At the HSE06 level, Al₂In₃Zr₃ [P-62m, no. 189] (with the lattice vectors of Ti₃In₃Al₂) shows a DOS near E_F (about ±0.2 eV) of 0.479 states/eV per atom. According to r2SCAN-L, HgMg₂N₂ [I4/mmm, no. 139] has a DOS near E_F (about ±0.2 eV) of 0.206 states/eV per atom. At the optB88-vdW level, SrPdAg [P-6m2] shows a DOS near E_F (about ±0.2 eV) of 0.331 states/eV per atom and a mean Fermi velocity ⟨v_F⟩ of 8.066 10⁵ m/s. At the LAK level, Mo₃Ti [Cmcm, no. 63] (with the lattice vectors of TiV₃) shows a DOS near E_F (about ±0.2 eV) of 0.639 states/eV per atom.